| crystal | space group | case | method | remark | maximum zone-center phonon frequency (no LO-TO splitting) [cm^-1] |
|---|---|---|---|---|---|
| monoclinic Cd7Se6Te | No. 12 | - | PET-OMat-S (machine-learned potential) | without LO-TO splitting | 150 |
| rhombohedral barium zirconium phosphide (BaZrP2) | No. 166 | - | rev-vdW-DF2 | without LO-TO splitting | 305 |
| orthorhombic AsCu2Ga4PSe4 | No. 21 | - | PET-OMAD-S (machine-learned potential) | without LO-TO splitting | 346 |
| cubic cesium lanthanum ruthenium oxide (Cs2LaRuO6) | No. 225 | - | BEEF-vdW | without LO-TO splitting | 685 |
| CaSrSc4O8 | P-31m | - | rigid-ion Morse (force field) | without LO-TO splitting | 943 |
| monoclinic CFe2Ge2LaY | No. 8 | - | PET-OMat-S (machine-learned potential) | without LO-TO splitting | 842 |
| CaLu2O4 | Fd-3m | - | SevenNet-0 (machine-learned potential) | without LO-TO splitting | 573 |
| tetragonal Ta8Sn intermetallic | No. 139 | - | PET-OMat-S (machine-learned potential) | without LO-TO splitting | 167 |
| orthorhombic Mo2PtCo5 intermetallic | No. 38 | - | MACE-MPA-0 (machine-learned potential) | without LO-TO splitting | 240 |
| trigonal Cd2MgSSe2 | No. 164 | - | GGA-PBEsol | without LO-TO splitting | 284 |
| orthorhombic C8H4Cr2S8P2 | No. 64 | - | rVV10 | without LO-TO splitting | 2355 |
| YTiVIr2 | I-4m2 | - | PET-OMAD-S (machine-learned potential) | without LO-TO splitting | 303 |
| C16H22Br6F2N2Pb | P-1 | - | LDA | without LO-TO splitting | 3105 |
| tetragonal RuRhCo2Al4 intermetallic | No. 139 | - | SevenNet-l3i5 (machine-learned potential) | without LO-TO splitting | 346 |
| orthorhombic ordered MnAl1.5Ga1.5 | No. 35 | - | PET-OMat-S (machine-learned potential) | without LO-TO splitting | 394 |
| Li6UO6 | R-3m | +1% uniaxial strain along [1-100] | GGA-PBEsol | without LO-TO splitting | 706 |